{"compound": "amorphous HfO2 surface at a coverage of 6.7 OH per nm²", "system": "C atom (bonded to H and 2 C; one of 5 alike) of intact adsorbed PhSH, coverage 0.84 per nm²", "method": "PBEsol ΔSCF on r2SCAN+rVV10 geometries", "remark": "its lab check passed, but had no case like this; one small patch, and a learned potential made the glass", "C 1s core-electron binding energy (CEBE) from the adsorbate-free substrate's vacuum level on a scale anchored to one measured line [eV]": 289.59}
{"compound": "neutral Si–N bond hydrolysis in Si(NH2)3–NHSi(CH3)3 (SiCN cluster model) in water", "system": "3 further explicit waters, in pure water, associative path", "method": "ωB97M-V/SMD//B3LYP-D4", "remark": "this method missed its lab check; the change with temperature is unreliable; ωB97M-V's Si-N barriers are far below those from measured etch rates", "Gibbs free energy barrier at 80 °C (largest rise from the reactants or any preceding minimum) [kJ/mol]": 88.2, "common logarithm of the transition-state theory (TST) rate per bond per second in pure water at 80 °C": -0.2, "Gibbs free energy barrier at 160 °C (largest rise from the reactants or any preceding minimum) [kJ/mol]": 102.7, "common logarithm of the transition-state theory (TST) rate per bond per second in pure water at 160 °C": 0.6}
{"compound": "CF3CO on Ir(211)", "method": "rev-vdW-DF2", "shortest O-Ir distance (adsorbate O, surface Ir) [Å]": 2.10, "shortest C-Ir distance (adsorbate C, surface Ir) [Å]": 1.94, "O–C bond length in the adsorbate [Å]": 1.28, "C–C bond distance in the adsorbate [Å]": 1.54, "longest C–F bond in the adsorbed species [Å]": 1.35}
{"compound": "gaseous GeMe3(NHtBu)", "system": "name: (tert-butylamino)trimethylgermane", "method": "ωB97X-D3(BJ)", "center-to-ligand Ge-C separation [Å]": 1.950, "distance between Ge and N [Å]": 1.847, "smallest C–Ge–C valence angle [°]": 109, "maximum C-Ge-C angle [°]": 110, "smallest C–Ge–N valence angle [°]": 104, "maximum C-Ge-N angle [°]": 115}
{"compound": "silicon dangling bond back-bonded to three oxygen atoms near the interface of SiO2 with Si0.75Ge0.25(110) coherently strained to Si", "system": "4.3 Å into the amorphous SiO2 from interface 2, total charge 0, reaction: Si• + H2 → Si-H + H", "method": "RPBE", "remark": "one path at one site in one model; the reactants have a lower arrangement; the products have a lower arrangement; the same calculation in HSE06 missed its lab check", "reaction energy [eV]": 0.28}
{"compound": "InGaZnO4 with an amorphous structure", "system": "O atom (neighbours Ga at 1.87 Å (which has 4 O), Zn at 2.09 Å (3 O), In at 2.09 Å (6 O); 3.26 Å from the defect) at an O vacancy (charge 0; the missing O was bonded to 2 Ga and 1 Zn; nearest metals Ga at 2.3 Å, Zn at 2.7 Å, Ga at 3.1 Å, Ga at 3.2 Å and Zn at 3.5 Å)", "method": "HSE06 on r2SCAN geometries", "remark": "such values missed their lab check; a learned potential made the glass; includes a lasting rearrangement of the glass", "¹⁷O quadrupole coupling C_Q (eQV_zz/h) [MHz]": 3.85, "quadrupole asymmetry parameter η": 0.61}
{"compound": "tetragonal (P42/nmc) Hf0.5Zr0.5O2:Y with Y at a cation-site fraction of 6.25% and compensating V_O at an O-site fraction of 1.56%", "system": "clamped to the polar phase's (111) plane at 0% biaxial strain, in its own lowest orientation, one quasi-random Hf15Zr15Y2O63 cell", "method": "r2SCAN+rVV10", "mean Bader net atomic charge on yttrium [e]": 2.26, "mean Bader net atomic charge on hafnium [e]": 2.73, "mean Bader net atomic charge on zirconium [e]": 2.70, "mean Bader net atomic charge on oxygen [e]": -1.36}
{"compound": "polar orthorhombic ZrO2 (space group 29) with cation-site Sr at 6.25% and compensating O vacancies on 3.12% of the O sublattice", "system": "(001) film at 0% biaxial strain, one quasi-random Zr30Sr2O62 cell", "method": "r2SCAN+rVV10", "volume per cation [Å3]": 34.42, "mean polar displacement of the anions from their fluorite sites [Å]": 0.277, "(σxx + σyy)/2 with z along the plane normal, tensile positive [GPa]": 0.0}
{"compound": "Ru atom dissolved interstitially in amorphous Al2SiO5", "system": "mean over cells' lowest sites", "method": "r2SCAN+rVV10 on r2SCAN geometries", "remark": "not checked against measurements; a learned potential made the glass", "trap level Et − Ev (3+/2+) [eV]": 0.64, "trap level Et − Ev (2+/1+) [eV]": 1.70, "trap level Et − Ev (1+/0) [eV]": 2.28, "trap level Et − Ev (0/1−) [eV]": 3.46}
{"compound": "V_O defect in amorphous In-Ga-Zn oxide, In/Ga/Zn = 1/2/1", "system": "171-atom sample no. 2, Fermi level at the conduction band minimum, against ½O2", "method": "HISS", "remark": "a learned potential made the glass; not checked against measurements; corrected for the glass's own relaxation", "minimum formation energy among the sites for charge +2 [eV]": 3.12}
{"compound": "Si(100)-(2×1), with one Cl on each dimer atom", "system": "PH3 adsorbed, 1.18 nm² cell", "method": "rev-vdW-DF2//r2SCAN+rVV10", "remark": "not checked against measurements", "molecular ΔE_ads (negative for binding) [eV]": -0.14}
{"compound": "clean W(110)", "system": "reaction Mo(MeCp)(CO)2(NO) → Mo(MeCp)(CO)(NO)* + CO* (Mo(MeCp)(CO)2(NO) = dicarbonyl(methylcyclopentadienyl)(nitrosyl)molybdenum) at a full inhibitor layer of acetic acid (bound by AcOH → C2H3O2* + ½ H2; 7.4 per nm²), 1.48 nm² cell", "method": "r2SCAN+rVV10", "remark": "not checked against measurements; the inhibitors move aside, over an unknown barrier", "saddle-point energy relative to the isolated reactants [eV]": 1.62, "Ea from the adsorbed state [eV]": 2.15, "inhibitor-induced shift in transition-state energy (inhibited minus uninhibited surface, each at its best site) [eV]": 8.23}
{"compound": "germanium", "system": "As_Ge-H_i associate, at the measured lattice, charge 0", "method": "r2SCAN meta-GGA", "remark": "such values missed their lab check; one k-point can split like atoms by about 0.3 eV", "Ge 2p XPS binding energy shift from the pristine host (initial-state approximation, one atom 6.2 Å away from the defect center) [eV]": -0.12}
{"compound": "beta-Si3N4", "space_group": "P63/m", "system": "Y on Si's site, in its lowest form at each charge", "method": "DD-r2SCAN", "remark": "not checked against measurements", "V_rel (q = -1, EF = VBM) [Å3]": 17.3, "V_rel (q = -1, EF = CBM) [Å3]": 15.1, "dE_f/dε_∥ ((001) biaxial strain, tension positive, charge state -1, EF = E_VBM) [meV/%]": -381, "dE_f/dε for uniaxial stress ∥ [100] (ε > 0 in tension, q = -1, EF = E_VBM, min. over orientations) [meV/%]": -180, "maximum strain derivative of the defect formation energy over orientations, uniaxial tension along [100], charge state -1, Fermi level at the VBM [meV/%]": -57}
{"compound": "Al2CuMg", "space_group": "Cmcm", "system": "r2SCAN structure, axes a < c < b", "method": "HSE06 hybrid DFT", "ballistic-limit conductance per cross-sectional area, current crossing the (111) plane [×10¹⁵ S/m²]": 0.651}
{"compound": "the reaction Ti(NH)I3* → Ti(NH)I2* + I* on N/Ti-terminated TiN(100)", "method": "r2SCAN+rVV10//rev-vdW-DF2", "remark": "the same calculation in rev-vdW-DF2 missed its lab check", "activation barrier relative to the adsorbed reactant [eV]": 0.47}